crystal; system; functional; remark; stable charge state for E_F from E_V to E_C in Si0.75Ge0.25 [e]
interstitial H near the interface of HfO2/SiO2 on Si0.75Ge0.25(001) strained to Si; 0.4 Å into the Si0.75Ge0.25 from interface 4, the lower (001) face of Si0.75Ge0.25 against SiO2, bonded to 2 Si at charge +1, bonded to 1 Si at charge -1; TASK; "one site in one model; shallow levels aren't counted; its depth differs with its charge"; -1
SiO2 on Si0.75Ge0.25(110) strained to Si; Si dangling bond (backed by three Si, a centre of the Pb family) with added H near the interface, 0.8 Å into the Si0.75Ge0.25 from interface 2; HISS; "one site in one model; shallow levels aren't counted; a lower structure may be missing"; 0.00